Within optB86b-vdW, a Pb dopant on a Ge site in orthorhombic CuGeO₃ [No. 51] (on 1 of 8 sublattice sites) (remark: not the ground state; doubtful: it includes the strain energy of another functional's geometry) is found to have a substitution energy of 2.82 eV.
A Co dopant on an Ir site in Zr₃Ir [No. 5] (on 1 of 8 sublattice sites) was studied in DFT (PBEsol), where its substitution energy equals 1.38 eV.
Within HSE06+D3(BJ), a P dopant on a S site (site 3 of 5) in Zr₃Ti₂S₁₀ [No. 2] (on 1 of 20 sublattice sites) (remark: doubtful: it includes the strain energy of another functional's geometry) is found to have a substitution energy of 3.09 eV.
Within hybrid DFT (HSE06), a Mn dopant on a Cu site in Hf₃Cu₂Al₇ [No. 12] (on 1 of 6 sublattice sites) is found to have a substitution energy of 1.69 eV.
Bi substituting for Te (site 4 of 4) in Ga8Te4SeS3 [Pm] (1 in 8) was studied in rev-vdW-DF2 (remark: doubtful: it includes the strain energy of another functional's geometry), where its substitution energy equals 1.44 eV.
Within SOGGA, Cd substituting for Zn (12-fold site) in Mg7YZn5 [C2] (1 in 10) is found to have a substitution energy of -0.02 eV.
Within r²SCAN+D3(BJ), Ta substituting for Zr (site 1 of 2) in Zr2Pt2Se7Te [P3m1] (1 in 6) is found to have a substitution energy of 2.40 eV.
A Se dopant on a Te site (site 3 of 8) in HfZr₂PtTe₈ [No. 156] (on 1 of 32 sublattice sites) was studied in MACE-MPA-0 (machine-learned potential) (remark: doubtful: it includes the strain energy of another functional's geometry), where its substitution energy equals -0.64 eV.
A Te dopant on a Sb site in Cs₂AuSb [No. 63] (on 1 of 8 sublattice sites) was studied in hybrid DFT (HSE06) (remark: doubtful: it includes the strain energy of another functional's geometry), where its substitution energy equals 0.14 eV.
A S dopant on a Se site (site 3 of 4) in MgPb₂Se₃ [No. 164] (on 1 of 18 sublattice sites) was studied in SOGGA (remark: doubtful: it includes the strain energy of another functional's geometry), where its substitution energy equals -0.05 eV.
A Rh dopant on a Si site in β-MoSi₂ (on 1 of 18 sublattice sites) was studied in PET-OMAD-S (machine-learned potential), where its substitution energy equals 0.58 eV.
A Fe dopant on a Ni site in CoNiAl₆ [No. 187] (on 1 of 4 sublattice sites) was studied in SevenNet-l3i5 (machine-learned potential), where its substitution energy equals -0.23 eV.